First-principles data

Calculations on Ti2Co3Al [R-3m] with DFT-r2SCAN yield an incompressibility of 199 GPa.
Calculations on Br2 Li1 O4 Sb3 [Amm2] with DFT-r2SCAN yield a hole effective mass (harmonic mean over directions) of 0.893 mₑ, a modulus of rigidity (Hill average) of 28.37 GPa, an isotropic Young's modulus in the Voigt–Reuss–Hill (VRH) scheme of 72.22 GPa, a Voigt-Reuss-Hill Poisson ratio ν_VRH of 0.273 and a polycrystalline longitudinal elastic wave velocity v_l of 4.022 km s⁻¹.
Calculations on Co1 Ni1 Pt6 [P4/mmm] with DFT-PBEsol yield a formation enthalpy of -0.07 eV/atom.
With RPA@r2SCAN, we obtain for K2NiF4-type Ca2GeO4 a formation enthalpy of -2.74 eV/atom.
Calculations on Ag1 Ga1 O1 S1 [Pc] (P1 site ordering, fraction of unlike pairs = 50%) with DFT (LDA) yield a volume of 16.4 Å^3/atom.
Calculations on Al1 Mo1 Pt1 [Cmmm] with DFT-PBEsol yield a computed band gap E_g of 0.00 eV.
Calculations on Cl6 Ra1 Sn1 [R-3] with DFT-r2SCAN yield a volume of 27.3 Å^3/atom.
With DFT-PBEsol, we obtain for As1 Cu3 Te4 [I-42m] an electronic density of states near the Fermi level (within about 0.2 eV) of 0.373 states/eV per atom.
With PET-OMAD-S (machine-learned potential), we obtain for Cu4 In1 Zr1 [F-43m] (remark: without LO-TO splitting) an ω_max(Γ) of 295 cm^-1.
Calculations on C11H7N [P21] with rev-vdW-DF2 yield a computed band gap E_g of 2.54 eV.
Calculations on BTe [Fmm2] with DFT-HSE06 yield a computed smallest direct gap of 3.174 eV.
Calculations on Mg2TaO3 [C2/m] with DFT-HSE06 (remark: doubtful: a missing or small moment may come from starting with too little spin, or none) yield a computed band gap E_g of 0.00 eV.
With SevenNet-0 (machine-learned potential), we obtain for Ge1 S4 Sc2 [Fd-3m] (remark: without LO-TO splitting) an ω_max(Γ) of 303 cm^-1.
With rev-vdW-DF2, we obtain for Hf1 S2 Te4 Zr2 [Cm] ((001) plane strained biaxially by -2.4%) a volume of 26.9 Å^3/atom.
With rSCAN, we obtain for B2 Cr1 V1 [C2/m] a computed band gap E_g of 0.00 eV.
With rev-vdW-DF2, we obtain for Hf2ZrSnS8 [P1] (at 0.5 GPa) a hole effective mass (harmonic mean over directions) of 0.631 mₑ.